DFT results

With DFT (PBEsol), we obtain for CuInGe2O6 (R3) a D(E) averaged from about 0.4 eV below to about 0.4 eV above EF of 0.677 states/eV per atom.
Calculations on Te substituting for Se (site 1 of 5) in Ta2W3S5Se5 (Cm) (1 in 15) with optB86b-vdW yield a D(E) averaged from about 0.4 eV below to about 0.4 eV above EF of 0.264 states/eV per atom.
With HSE06 hybrid DFT, we obtain for a neutral P-on-C antisite defect (P(C)) (site 2 of 2) in rhombohedral Ti₅C₃P₂ (R3̄m) (40-atom cell) a D(E) averaged from about 0.4 eV below to about 0.4 eV above EF of 0.310 states/eV per atom.
With r2SCAN meta-GGA, we obtain for Ni15PdPt16 (I4/mmm) a D(E) averaged from about 0.4 eV below to about 0.4 eV above EF of 1.040 states/eV per atom, a spin polarisation in the vicinity of the Fermi level of -56.99 % and a largest local spin magnetic moment μ_spin of 0.992 Bohr magnetons.
With DFT (PBEsol), we obtain for orthorhombic LaPt₂Si₂ (Fmmm) a D(E) averaged from about 0.4 eV below to about 0.4 eV above EF of 0.621 states/eV per atom.
With vdW-DF2, we obtain for neutral interstitial He (Heᵢ) in tetragonal ScHf₃Ir₁₂ (P4/mmm) (32-atom cell) a D(E) averaged from about 0.4 eV below to about 0.4 eV above EF of 0.736 states/eV per atom.
Calculations on hexagonal SnCo₃Ge₂ (P6/mmm) with DFT-LDA yield a D(E) averaged from about 0.4 eV below to about 0.4 eV above EF of 0.554 states/eV per atom.
With r2SCAN+rVV10+SOC, we obtain for a neutral Ge vacancy in Sc4GeS2 (P21/m) (28-atom cell) a D(E) averaged from about 0.4 eV below to about 0.4 eV above EF of 0.634 states/eV per atom.